DFT results

We ran r²SCAN+rVV10 on neutral chromium on the iridium site (Cr_Ir) (site 1 of 2) in TiCrIr6 in P-6m2, hexagonal (24-atom supercell) and found that its spin polarisation of the electronic states near the Fermi level is 13.96 % and its largest local magnetic moment (spin contribution) is 2.498 Bohr magnetons.
When a neutral Ir vacancy in UIrGa5 in P4/mmm (28-atom cell) is calculated with GGA-PBEsol (remark: doubtful), the spin polarisation of the electronic states near the Fermi level is 10.29 % and the largest local magnetic moment (spin contribution) is 1.710 Bohr magnetons.
When the RhPtNi2 (100) surface in I-4m2, tetragonal (3.6 Å slab) is calculated with TASK (remark: doubtful), the spin polarisation of the electronic states near the Fermi level is -65.48 %.
We ran r²SCAN on TiAg8 in I4/mmm and found that its spin polarisation of the electronic states near the Fermi level is 32.06 % and its largest local magnetic moment (spin contribution) is 1.413 Bohr magnetons.
When the CoAgCu4 (110) surface in P4mm, tetragonal (5.5 Å slab) is calculated with GGA-PBEsol (remark: doubtful), the spin polarisation of the electronic states near the Fermi level is -49.14 %.
When a 2D form of Mn2Ga2Se5 in P-3m1, trigonal (2 layers thick) is calculated with r²SCAN (remark: not the ground state; doubtful), the spin polarisation of the electronic states near the Fermi level is 71.69 %.
When Ti2TaCo8Al in Pmm2, orthorhombic is calculated with r²SCAN (remark: doubtful: two programs disagree under PBEsol), the spin polarisation of the electronic states near the Fermi level is -30.97 %.
When neutral interstitial nitrogen (N_i) in BaYCo4P4 in P4/mmm, tetragonal (40-atom supercell) is calculated with HSE, the spin polarisation of the electronic states near the Fermi level is 4.45 %, the total spin magnetic moment of the cell is 13.74 Bohr magnetons and the largest local magnetic moment (spin contribution) is 1.010 Bohr magnetons.
We ran r²SCAN on neutral cobalt on the iron site (Co_Fe) (site 1 of 2) in FeCoNiB3 in Pm, monoclinic (48-atom supercell) (remark: doubtful: the cells may be in different spin or electronic states, so their differences needn't come from the stated change) and found that its spin polarisation of the electronic states near the Fermi level is 0.20 % and its total spin magnetic moment of the cell is 7.468 Bohr magnetons.
We ran WC on a (110)-oriented film of MgPd2Cu (thickness ~11 Å, Mn replacing the outermost Cu atoms) (remark: doubtful) and found that its spin polarisation of the electronic states near the Fermi level is -15.98 %.
We ran vdW-DF-C09 on the FeCoPdNi (110) surface in P4mm, tetragonal (3.6 Å slab) (remark: doubtful) and found that its spin polarisation of the electronic states near the Fermi level is -60.93 %.
We ran GGA-PBEsol on Cu3Au-type MnPt3 (remark: doubtful) and found that its spin polarisation of the electronic states near the Fermi level is 37.80 %.
We ran optB88-vdW on magnesium-site tantalum (Ta_Mg) in MgV2O4 in I41/amd, tetragonal (substitution level 1/4) (remark: not the ground state) and found that its spin polarisation of the electronic states near the Fermi level is 70.07 %, its total spin magnetic moment of the cell is 18.12 Bohr magnetons and its largest local magnetic moment (spin contribution) is 2.081 Bohr magnetons.
We ran r²SCAN on the Ti5Co3Al2 (110) surface in P4/mmm, tetragonal (8.1 Å slab) (remark: doubtful) and found that its spin polarisation of the electronic states near the Fermi level is 23.49 % and its largest local magnetic moment (spin contribution) is 1.461 Bohr magnetons.
We ran r²SCAN on the (101) surface of Zr5VRu4 in P4/mmm (12.7 Å film) (remark: doubtful) and found that its spin polarisation of the electronic states near the Fermi level is -21.15 %.
When nickel-site zinc (Zn_Ni) in BiNiF6 in R-3, rhombohedral (substitution level 1/4) is calculated with r²SCAN (remark: doubtful), the spin polarisation of the electronic states near the Fermi level is 23.57 %.
We ran HISS on Ti2OF5 in Imm2, orthorhombic (remark: doubtful: the cell's symmetry or starting geometry may have kept it from a lower structure) and found that its spin polarisation of the electronic states near the Fermi level is 100 %.
We ran r²SCAN on neutral zinc on the nickel site (Zn_Ni) (site 2 of 2) in Ni6ZnSn in P-6m2, hexagonal (24-atom supercell) (remark: doubtful) and found that its spin polarisation of the electronic states near the Fermi level is -23.02 % and its total spin magnetic moment of the cell is 2.287 Bohr magnetons.
When SrNiO3 in Pm-3m, cubic is calculated with GGA-PBEsol, the spin polarisation of the electronic states near the Fermi level is -35.30 %.
We ran HSE12 on the HfCrAl4 (001) surface in Pmma, orthorhombic (6.6 Å slab) (remark: doubtful) and found that its spin polarisation of the electronic states near the Fermi level is -8.49 %.
When CePdIn4 in Cmcm, orthorhombic is calculated with HSE (remark: doubtful: the average over energy may be far from the value at the Fermi level itself, and can even change the other way), the spin polarisation of the electronic states near the Fermi level is 2.29 %.
When Ni substituting for Cu (next to 4 Cr and 8 Pt) in CrPt4Cu3 in C2/m (1 in 12) is calculated with r²SCAN (remark: doubtful: the average over energy may be far from the value at the Fermi level itself, and can even change the other way), the spin polarisation of the electronic states near the Fermi level is 16.20 %.
When Ni substituting for Co in PtCoO2 in R-3m (25% Ni) is calculated with LDA, the spin polarisation of the electronic states near the Fermi level is 26.15 %, the total spin magnetic moment of the cell is 1.288 Bohr magnetons and the largest local magnetic moment (spin contribution) is 0.842 Bohr magnetons.
When niobium-site iron (Fe_Nb) in 2H-NbSe2 (substitution level 1/8) is calculated with r²SCAN+rVV10 (remark: doubtful), the spin polarisation of the electronic states near the Fermi level is -20.31 %, the total spin magnetic moment of the cell is 4.132 Bohr magnetons and the largest local magnetic moment (spin contribution) is 2.156 Bohr magnetons.
We ran r²SCAN on barium-site lutetium (Lu_Ba) in cubic BaFeO3 (substitution level 1/8) (remark: doubtful) and found that its spin polarisation of the electronic states near the Fermi level is 5.85 %.
We ran MS-B86bl on IrRuCo2Ni4Al8 in Fmm2, orthorhombic and found that its spin polarisation of the electronic states near the Fermi level is -4.57 %.
When the MnFe2Al3 (101) surface in P4/mmm, tetragonal (10.8 Å slab) is calculated with GGA-PBEsol (remark: doubtful), the spin polarisation of the electronic states near the Fermi level is -33.42 %.
When the BaCo2Ge2 (100) surface in I4/mmm, tetragonal (4.0 Å slab) is calculated with GGA-PBEsol (remark: doubtful), the spin polarisation of the electronic states near the Fermi level is -41.86 %.
We ran r²SCAN on fluorine-site oxygen (O_F) in NaRhF6 in Fm-3m, cubic (4.17% O doping) (remark: doubtful) and found that its spin polarisation of the electronic states near the Fermi level is -76.08 %, its total spin magnetic moment of the cell is 3.076 Bohr magnetons and its largest local magnetic moment (spin contribution) is 1.148 Bohr magnetons.
When MgCe (Pm-3m) is measured, the ordered moment is 1.85 μB (CsCl type, for Ce, 4.2 K). When MgCe in Pm-3m, cubic is calculated with BEEF-vdW (remark: doubtful), the spin polarisation of the electronic states near the Fermi level is 70.20 % and the largest local magnetic moment (spin contribution) is 0.828 Bohr magnetons.
We ran GGA-PBEsol on MoNi14Ge in P4/mmm, tetragonal (remark: doubtful: the average over energy may be far from the value at the Fermi level itself, and can even change the other way) and found that its spin polarisation of the electronic states near the Fermi level is -25.50 %.
When iron-site nickel (Ni_Fe) in Mn3FeAl4 in P4/mmm, tetragonal (substitution level 1/4) is calculated with GGA-PBEsol (remark: doubtful), the spin polarisation of the electronic states near the Fermi level is -30.78 % and the total spin magnetic moment of the cell is 26.25 Bohr magnetons.